[DD-PBE0 on HSE06 geometries] α-quartz SiO2, (O_i–Hf_Si) defect complex, charge -1, spin 1/2, about C1 symmetry, nucleus: Si with 5 O at 1.65 to 1.79 Å, 1.79 Å from the atom with the most spin: site spin magnetisation (Voronoi-cell integration) = -0.017 electrons
[HSE06] hafnium zirconium oxide (HfZrO4) (Pc, #7), Ge_Hf, polar orthorhombic phase, Hf and Zr in alternate (001) planes, charge +1, spin 1/2, about C1 symmetry, nucleus: Hf with 7 O at 2.09 to 2.25 Å, 3.7 Å from the atom with the most spin: site spin magnetisation (Voronoi-cell integration) = -0.002 electrons, d-orbital spin population in the atom's PAW sphere = -0.002 electrons
[HSE06] Si-I, (F_i–Zn_Si) defect complex, charge +1, spin 1, about Cs symmetry, nucleus: Si with 4 Si at 2.36 to 2.37 Å, 3.69 Å from the atom with the most spin, mean of 6 alike (remark: the ground state is unsure; not fully relaxed; sensitive to the k-mesh): site spin magnetisation (Voronoi-cell integration) = 0.027 electrons, net s-electron spin within the atom's projector augmented-wave sphere = 0.001 electrons, p contribution to the site's PAW-sphere spin magnetisation = 0.012 electrons, d-orbital spin population in the atom's PAW sphere = 0.001 electrons
[PBEsol on HSE06 geometries] 4H-SiC, Si_i, 4H polytype, charge -1, spin 1/2, about C1 symmetry, nucleus: Si with 4 C at 1.79 to 1.89 Å, 2.82 Å from the atom with the most spin (remark: this charge is never the stable one): site spin magnetisation (Voronoi-cell integration) = 0.015 electrons
[HSE06] sinoite (Si2N2O), v_Si, charge -3, spin 1/2, about C1 symmetry, nucleus: Si with 2 O at 1.67 Å and 2 N at 1.67 to 1.74 Å, part of the defect, 1.67 Å from the atom with the most spin: site spin magnetisation (Voronoi-cell integration) = 0.010 electrons, net s-electron spin within the atom's projector augmented-wave sphere = -0.003 electrons, p contribution to the site's PAW-sphere spin magnetisation = -0.002 electrons, d-orbital spin population in the atom's PAW sphere = 0.008 electrons
[PBEsol on HSE06 geometries] monoclinic HfO2 (P21/c, #14), W_i, charge -1, spin 1/2, about C1 symmetry, nucleus: W with 5 O at 2.11 to 2.28 Å and 2 Hf at 2.55 to 2.58 Å, part of the defect and with the most spin: site spin magnetisation (Voronoi-cell integration) = 0.607 electrons
[DD-PBE0 on HSE06 geometries] anatase TiO2 (I41/amd), Cu on Ti's site, charge 0, spin 3/2, about C2v symmetry, nucleus: Ti with 6 O at 1.81 to 2.10 Å, 3.15 Å from the atom with the most spin, mean of 2 alike (remark: a lower, rearranged state exists): site spin magnetisation (Voronoi-cell integration) = -0.022 electrons
[r²SCAN on HSE06 geometries] diamond (C), Mg_C, charge 0, spin 1, about C3v symmetry, nucleus: C with 3 C at 1.48 to 1.49 Å and 1 Mg at 1.86 Å, with the most spin, mean of 3 alike: site spin magnetisation (Voronoi-cell integration) = 0.397 electrons
[HSE06] β-Si3N4 (P63/m, #176), (P_Si–P_Si) defect complex, charge +1, spin 1/2, about C1 symmetry, nucleus: Si with 4 N at 1.72 to 1.75 Å, 5.99 Å from the atom with the most spin (remark: this charge is never the stable one): site spin magnetisation (Voronoi-cell integration) = 0.008 electrons, net s-electron spin within the atom's projector augmented-wave sphere = 0.002 electrons, p contribution to the site's PAW-sphere spin magnetisation = 0.004 electrons, d-orbital spin population in the atom's PAW sphere = 0.001 electrons
[DD-PBE0 on HSE06 geometries] bixbyite In2O3 (Ia-3, #206), Fe_In, charge +1, spin 2, on the In site with 6 O at a mean 2.19 Å, about C2 symmetry, nucleus: Fe with 6 O at 1.87 to 2.15 Å, part of the defect and with the most spin: site spin magnetisation (Voronoi-cell integration) = 3.734 electrons
[DD-PBE0 on HSE06 geometries] hexagonal La2O3 (P-3m1, #164), (H_i–v_O) defect complex, charge -2, spin 3/2, on the O site with 4 La at a mean 2.39 Å, about C3v symmetry, nucleus: La with 7 O at 2.35 to 2.86 Å and 1 H at 2.44 Å, 6.07 Å from the atom with the most spin (remark: the ground state is unsure): site spin magnetisation (Voronoi-cell integration) = 0.017 electrons
[r²SCAN on HSE06 geometries] zinc-blende InP (F-43m, #216), P_i, charge +2, spin 1/2, about C3v symmetry, nucleus: In with 4 P at 2.55 to 2.57 Å, 5.76 Å from the atom with the most spin (remark: this charge is never the stable one): site spin magnetisation (Voronoi-cell integration) = 0.011 electrons
[r²SCAN on HSE06 geometries] zinc-blende SiGe (F-43m), interstitial H next to interstitial O, an ordered alloy, charge 0, spin 1/2, about Cs symmetry, nucleus: Ge with 4 Si at 2.40 Å, 3.85 Å from the atom with the most spin (remark: this charge is never the stable one): site spin magnetisation (Voronoi-cell integration) = 0.047 electrons
[PBEsol on HSE06 geometries] indium gallium zinc oxide (InGaZnO4) (P2/m, #10), Co_Ga, Ga and Zn ordered in rows, charge +1, spin 3/2, about Cs symmetry, nucleus: Ga with 5 O at 1.86 to 2.14 Å, 3.32 Å from the atom with the most spin, mean of 2 alike (remark: the ground state is unsure): site spin magnetisation (Voronoi-cell integration) = 0.007 electrons
[HSE06] monoclinic ZrO2 (P21/c), vacancy of O next to interstitial H, charge -2, spin 1/2, on the O site with 4 Zr at a mean 2.21 Å, about C1 symmetry, nucleus: Zr with 1 H at 2.07 Å and 6 O at 2.07 to 2.31 Å, 3.27 Å from the atom with the most spin: site spin magnetisation (Voronoi-cell integration) = 0.096 electrons, net s-electron spin within the atom's projector augmented-wave sphere = 0.006 electrons, p contribution to the site's PAW-sphere spin magnetisation = 0.001 electrons, d-orbital spin population in the atom's PAW sphere = 0.054 electrons
[r²SCAN on HSE06 geometries] wurtzite AlN, N_i, charge -2, spin 1/2, about Cs symmetry, nucleus: Al with 4 N at 1.77 to 1.90 Å, 3.1 Å from the atom with the most spin (remark: this charge is never the stable one): site spin magnetisation (Voronoi-cell integration) = 0.006 electrons